| Crystal | Case | Functional | Remark | ω_harm (lowest mode of the band) [cm^-1] | Upper end of the band's harmonic frequency range [cm^-1] |
|---|---|---|---|---|---|
| Si(001)-2×1 with all other surface sites capped by H | band of the bend of SiH bonded to Ge and two Si (2 modes per cell) at the reacting site after the step SiH4(g) → SiH3* + H* (at the two atoms of one dimer (bare Si and bare Ge)), in-plane cell area of 2.4 nm² | r2SCAN+rVV10 | the product may have lower forms | 615 | 626 |
| amorphous SiO2 with a surface OH density of 4.1 nm⁻² | band of the antisymmetric C-H stretch of CH3 bonded to C (5 modes per cell) at the reacting site before the step O-H* + O-Hf(NEtMe)3* → (O)2Hf(NEtMe)2* + HNEtMe (earlier: Hf(NEtMe)4 binds at O-H and loses NEtMe as HNEtMe), in-plane cell area of 1.5 nm² | r2SCAN+rVV10 | such values missed their lab check in r2SCAN+rVV10; one small patch, and a learned potential made the glass | 3085 | 3112 |